{"formula": "amorphous InGaZnO_x (In/Ga/Zn molar ratio 3/1/2)", "case": "hydroxyl's O at interstitial H (charge +1)", "xc": "LAK with a full core hole on r2SCAN geometries", "remark": "such values missed their lab check; a learned potential made the glass; some sites aren't minima in HSE06; some sites include a lasting rearrangement of the glass", "mean of 29 site-resolved O K-edge NEXAFS onsets (threshold of 0.25 Mb, spectra broadened by 1 eV and calibrated to the experimental peak of ZnO) [eV]": 533.48, "O K-edge onset (σ = 0.25 Mb, 1 eV broadening, calibrated to expt. ZnO peak, min. of 29 sites) [eV]": 532.79, "O K-edge onset (σ = 0.25 Mb, 1 eV broadening, calibrated to expt. ZnO peak, max. of 29 sites) [eV]": 534.17, "spread (1 s.d.) of the X-ray absorption onset at the oxygen K edge among 29 sites [eV]": 0.36, "photon energy at which the O K-edge absorption cross-section rises to 0.25 Mb (mean of the 3 sites where the absorber is bonded to 2 In, 1 eV broadening, calibrated on the experimental ZnO peak) [eV]": 533.33, "mean O K-edge onset energy of the 9 sites coordinated by 2 In and 1 Zn (at a cross section of 0.25 Mb, 1 eV broadening, aligned to the experimental ZnO peak) [eV]": 533.43}
{"formula": "a-In-Zn-O (cation ratio In:Zn = 1:2)", "case": "O atom (bonded to 1 In and 3 Zn; 3.76 Å from the defect) at an O vacancy (charge 0; the missing O was bonded to 1 In and 3 Zn; nearest metals Zn at 1.7 Å, Zn at 1.8 Å, In at 2.2 Å, Zn at 2.7 Å and In at 3.0 Å)", "xc": "LAK on r2SCAN geometries", "remark": "such values missed their lab check; a learned potential made the glass; it may ionize in a larger cell; includes a lasting rearrangement of the glass", "nuclear quadrupole coupling constant C_Q of ¹⁷O [MHz]": -1.43}
{"formula": "bare Ru(0001)", "case": "C atom (in CH3; bonded to 3 H, and to 3 Ru of the surface) of reacted AlMe2(OiPr) (split into C4H10AlO (on Ru) and CH3 (on Ru)), coverage 0.99 per nm²", "xc": "r2SCAN ΔSCF on r2SCAN+rVV10 geometries", "remark": "not checked against measurements; other products may be lower", "ΔBE (C 1s, adsorbate-free surface WF added) vs. C bonded to 3 H and Al in the gas-phase DMAI monomer, AlMe2(OiPr) [eV]": -0.38}
{"formula": "a-In-Zn-O (cation ratio In:Zn = 1:1)", "case": "Zn atom (bonded to 4 O at 1.94 to 2.11 Å), quenched sample no. 5, free of defects", "xc": "LAK on r2SCAN geometries", "remark": "such values missed their lab check; a learned potential made the glass", "⁶⁷Zn C_Q [MHz]": 19.4}
{"formula": "the aqueous cleavage of the Si-N bond of SiF3-NHBH2 (a cluster model of SiBN) by F⁻", "case": "3 further explicit waters, etchant at 1 mol/L, associative path", "xc": "ωB97M-V/SMD//B3LYP-D4", "remark": "this method missed its lab check", "ΔG_RC relative to isolated reactants (T = 25 °C) [kJ mol⁻¹]": 21.8, "ΔG of the first intermediate (adduct) vs. separated reactants at 25 °C [kJ mol⁻¹]": -31.0, "ΔG(separated reactants → transition state 2) for forming the Si–O bond at 25 °C [kJ mol⁻¹]": -11.8, "Gibbs free energy change from the separated reactants to the second intermediate, an adduct, at 25 °C [kJ mol⁻¹]": -18.4, "ΔG(separated reactants → TS3, 25 °C) for Si–N cleavage coupled with 3 H transfers [kJ mol⁻¹]": 45.3, "Gibbs free energy of the product complex relative to the separated reactants at 25 °C [kJ mol⁻¹]": -74.1}
{"formula": "a-In-Ga-O (cation ratio In:Ga = 1:1)", "case": "In atom (bonded to 5 O; 3.38 Å from the defect) at an O vacancy holding one H (charge -1; as H on metal; the missing O was bonded to 2 In and 2 Ga; nearest metals Ga at 2.3 Å, In at 2.3 Å, Ga at 2.5 Å, In at 2.7 Å and Ga at 2.8 Å)", "xc": "r2SCAN", "remark": "not checked against measurements; a learned potential made the glass; it may ionize in a larger cell; metals trap two of the electrons, and in HSE06 such forms are almost never as stable as charge +1; without the cell's charged background, about 0.2 eV higher per unit of positive charge; with the core hole its sign may differ", "initial-state ΔBE(In 1s) vs. the In mean in the defect-free film [eV]": 0.20, "In 1s BE shift (initial state only, same atom, defective minus pristine) [eV]": 0.04}
{"formula": "α-cristobalite SiO2(101) with 4.9 single silanols per nm²", "case": "band of the bend of OH bonded to Si (mixed with the Si-O stretch of OH bonded to Si; motion of the slab's own bonds; 2 modes per cell) at the reacting site before the step O-H* + SiMe3(NMe2) → O-SiMe3* + HNMe2, 1.6 nm² cell", "xc": "PBEsol", "remark": "not checked against measurements", "infrared intensity I_⊥ (per cell, field perpendicular to the surface plane) [km/mol]": 17}
{"formula": "4H-carborundum", "case": "S–N complex (S(C)–N(i)), h configuration on the C sublattice, M(q = 0) = 1 μ_B, M(q = -1) = 0 μ_B, with the q = -1 state metastable", "xc": "r2SCAN", "remark": "one charge is never the lowest (negative U); one charge would lose its carrier to a band; such values missed their lab check", "Franck–Condon energy E_FC in final charge state 0, from the ground-state geometry of initial charge state -1 [eV]": 0.30, "electron–phonon coupling strength (Huang–Rhys factor) in charge state 0, from the geometry of charge state -1": 5.2, "effective phonon energy ħΩ in charge state 0, along the 0/-1 configuration coordinate [meV]": 47, "Franck–Condon energy E_FC in final charge state -1, from the ground-state geometry of initial charge state 0 [eV]": 0.19, "electron–phonon coupling strength (Huang–Rhys factor) in charge state -1, from the geometry of charge state 0": 3.2, "effective phonon energy ħΩ in charge state -1, along the 0/-1 configuration coordinate [meV]": 40}
{"formula": "p(2×2) asymmetric-dimer phase of clean Si0.5Ge0.5(100)", "case": "O atom (bonded to H and C) of intact adsorbed HCOOH, adsorbate coverage of 0.82 per nm²", "xc": "r2SCAN on r2SCAN+rVV10 geometries", "remark": "one random arrangement of the alloy; less sure, as electrons probably drifted into a level that the hole pulls down", "QTAIM charge of O in the presence of the core hole, including the hole's charge [e]": -0.73, "ΔN_Bader of the adsorbate (core-hole state minus ground state, overestimates charge transfer)": 0.61}
{"formula": "gaseous NiF2", "xc": "ωB97X-D3(BJ)", "μ [D]": 0.00}
{"formula": "wurtzite aluminium nitride", "case": "Mg–H complex (Mg(Al)–H(i)), charge +1, spin 1/2, about Cs symmetry, nucleus: Al with 4 N at 1.87 to 1.91 Å, 1.91 Å from the atom with the most spin", "xc": "r2SCAN on HSE06 geometries", "²⁷Al nuclear quadrupole coupling constant (NQCC) [MHz]": 4.05, "integrated spin magnetization in the atom's Voronoi volume [electrons]": -0.001}
{"formula": "amorphous HfO2 with a surface OH density of 6.7 nm⁻²", "case": "surface O atom (bonded to H and Hf, and to Ta of the adsorbate; donating an H bond to O; 1.7 Å below the adsorbate-free surface's top heavy atom) beside the adsorbed product of the step O-H* + TaCl5 → O-TaCl4* + HCl, adsorbate coverage of 0.84 per nm²", "xc": "HSE06 ΔSCF on r2SCAN+rVV10 geometries", "remark": "its lab check passed, but had no case like this; one small patch, and a learned potential made the glass; the product may have lower forms", "E_B(O 1s) (adsorbate-free surface E_vac = 0, calibrated to one experimental line) [eV]": 536.43, "oxygen 1s core-electron binding energy shift (ΔCEBE) from the same level in the substrate [eV]": 2.08}
{"formula": "amorphous In-Ga oxide (In:Ga = 1:5)", "case": "Ga atom (bonded to 5 O; to 4 O without the defect; 3.07 Å from the defect) at interstitial H (charge +1; as a hydroxyl; nearest metals Ga at 2.4 Å, Ga at 2.5 Å, Ga at 2.6 Å, Ga at 2.8 Å and Ga at 3.1 Å)", "xc": "r2SCAN", "remark": "such values missed their lab check; a learned potential made the glass; includes a lasting rearrangement of the glass", "quadrupole interaction constant C_Q of the ⁷¹Ga nucleus [MHz]": -11.2, "EFG tensor asymmetry": 0.88}
{"formula": "amorphous Ga-Zn oxide (Ga:Zn = 1:5)", "case": "Ga atom (neighbours O at 1.84, 1.85 and 1.86 Å; H at 1.62 Å; nearest metal Zn at 3.01 Å; 1.62 Å from the defect) at an O vacancy holding one H (charge +1; as H on metal; the missing O was bonded to 2 Ga and 1 Zn; nearest metals Ga at 1.7 Å, Zn at 2.0 Å, Ga at 2.9 Å, Zn at 3.1 Å and Ga at 3.4 Å)", "xc": "LAK on r2SCAN geometries", "remark": "such values missed their lab check; a learned potential made the glass", "quadrupole interaction constant C_Q of the ⁷¹Ga nucleus [MHz]": 7.8, "EFG tensor asymmetry": 0.73}
{"formula": "amorphous In-Ga-Zn oxide (In:Ga:Zn = 3:2:1)", "case": "O atom (bonded to 1 In, 1 Ga and 1 Zn; 2.68 Å from the defect) at interstitial H (charge -1; as H on metal; nearest metals In at 1.9 Å, In at 1.9 Å, Zn at 2.3 Å, In at 2.7 Å and Ga at 3.3 Å)", "xc": "r2SCAN", "remark": "such values missed their lab check; a learned potential made the glass; usually not the lowest form at this charge", "nuclear quadrupole coupling constant C_Q of ¹⁷O [MHz]": 5.06, "EFG tensor asymmetry": 0.49}
{"formula": "InAs (F-43m) with Ga on 3.12% of the In sites (5.6×10²⁰ cm⁻³)", "case": "periodic array of neutral dopants, at the undoped r2SCAN+rVV10 lattice, no spin-orbit coupling", "xc": "TASK on r2SCAN geometries", "remark": "not checked against measurements", "VBM energy of the doped crystal relative to the pristine VBM, after alignment at the host cores [eV]": -0.007, "retained spectral weight at the valence band maximum (VBM) [%]": 99, "projection of the VBM state onto Ga [%]": 0.5, "change in CBM energy due to doping, with the host atom cores as reference [eV]": -0.036, "Bloch spectral weight of the CB edge [%]": 99, "proportion of the CBM wavefunction residing on Ga [%]": 2.5}
{"formula": "a-In-Zn-O (cation ratio In:Zn = 1:5)", "case": "O atom (bonded to 1 In and 3 Zn; 3.10 Å from the defect) at an O vacancy (charge +2; the missing O was bonded to 4 Zn; nearest metals Zn at 1.9 Å, Zn at 1.9 Å, Zn at 2.1 Å, Zn at 2.3 Å and Zn at 3.4 Å)", "xc": "r2SCAN", "remark": "not checked against measurements; a learned potential made the glass; includes a lasting rearrangement of the glass; without the cell's charged background, about 0.2 eV higher per unit of positive charge; with the core hole its sign may differ", "initial-state ΔBE(O 1s) vs. the O mean in the defect-free film [eV]": 0.32, "O 1s BE shift (initial state only, same atom, defective minus pristine) [eV]": 0.26}
{"formula": "titanium silicocarbide (Ti3SiC2)", "sg": "P6_3/mmc", "case": "vacancy-assisted K migration, on the Si sublattice, in a pair with one Si vacancy", "xc": "r2SCAN", "remark": "this method missed its lab check; diffusion in real samples may be far faster", "equilibrium-vacancy diffusion activation energy with μ_Si set to bulk Si [eV]": 2.96}
{"formula": "F-terminated m-HfO2(-111) (18.3 F nm⁻²)", "case": "reaction Hf* + 4 F* + CH3CN(g) → Hf vacancy + HfF4(CH3CN)(g) at a top Hf atom (originally bonded to 6 F; already out on the surface, 6.3 Å from its lattice site), rebuilt surface geometry, in-plane cell area 1.31 nm²", "xc": "ωB97M-V//r2SCAN+rVV10", "remark": "not checked against measurements; the surface has many rebuilt forms, and lower ones may exist; the surface is metastable, as it has a lower form", "overall reaction energy per removed atom [eV]": 1.76}
{"formula": "β-Si3N4(0001) with NH2 and NH coverages of 6.0 and 6.0 nm⁻²", "case": "band of the rock of CH3 bonded to N (the 2nd highest in wavenumber of 3 such; one mode per cell) at the reacting site after the step N-Hf(NH2)(NMe2)2* + NH3 → N-Hf(NH2)2(NMe2)* + HNMe2 (earlier: Hf(NMe2)4 binds at N-H and loses NMe2 as HNMe2, then NH3 replaces the grafted group's NMe2 with NH2, releasing HNMe2), supercell cross-section 1.5 nm²", "xc": "PBEsol", "remark": "such values missed their lab check in r2SCAN+rVV10; another conformer than in r2SCAN+rVV10; the product may have lower forms", "harm. freq. [cm-1]": 1099}
{"formula": "reaction 5/2 ZrBr4(g) + Si2Cl6(g) + 5 H2(g) → ZrSi2(s) + 3/2 ZrCl4(g) + 10 HBr(g)", "xc": "RPBE//rev-vdW-DF2", "remark": "this method missed its lab check, putting depositions too far uphill", "ΔE_rxn (electronic) [eV]": 7.70, "Δ_rG at 200 °C, p_i = 1 bar for every gas [eV]": 5.43, "Δ_rG at 300 °C, p_i = 1 bar for every gas [eV]": 4.99, "Δ_rG at 400 °C, p_i = 1 bar for every gas [eV]": 4.57}
{"formula": "carbon substituting for oxygen together with added hydrogen near the amorphous HfO2/amorphous InGaZnO4 interface", "case": "in the amorphous InGaZnO4, 6.7 Å away from interface 1", "xc": "r2SCAN", "remark": "one site in one model; a nearby site is lower; a lower state of another sort isn't counted; includes a wider rearrangement of the stack; the passivant doesn't stay bonded at the defect; an unsure charge correction; its depth differs with its charge; not checked against measurements", "E_bind of H (isolated-atom reference, positive = stable against loss of the atom), same charge +3 with and without the atom [eV]": 4.33}
{"formula": "wz-ZnO with Y and compensating vacancies on 4.17% and 2.08% of the cation lattice sites, respectively", "case": "fully relaxed, one Zn45Y2O48 SQS, lowest unconstrained polarization switching pathway found for 48 f.u.", "xc": "r2SCAN+rVV10", "remark": "not checked against measurements", "polarization reversal barrier [meV per formula unit]": 55.7}
{"formula": "wurtzite zinc(II) oxide", "case": "Cu–Li complex (Cu(Zn)–Li(Zn)), charge -1, spin 1/2, about Cs symmetry, nucleus: O with 3 Zn at 1.96 to 1.97 Å and 1 Cu at 2.01 Å, 2.01 Å from the atom with the most spin, mean of 2 alike", "xc": "PBEsol on HSE06 geometries", "Fermi contact hyperfine coupling a_iso of ¹⁷O [MHz]": -10.9, "anisotropic part b of the ¹⁷O hyperfine interaction (A∥ = a_iso + 2b) [MHz]": -9.98, "integrated spin magnetization in the atom's Voronoi volume [electrons]": 0.059}